La3Si2CO9F3 in Amm2, No. 38 by DFT-PBEsol => volume 13.0 A^3/atom
ordered Sr0.5Ca0.5Al2O4 in Imm2, No. 44, F-for-O substitution (site 1 of 3), 1 in 24 by r2SCAN+D3(BJ) => energy of substitution 2.67 eV
Ho2CF2, (11-20) film, about 7 Å thick by DFT-PBEsol => ionization potential (IP) 2.82 eV
V4Mo3 in R-3m, No. 166 by DFT (r2SCAN) => near-Fermi-level density of states (DOS, window half-width ≈ 0.4 eV) 0.945 states/eV per atom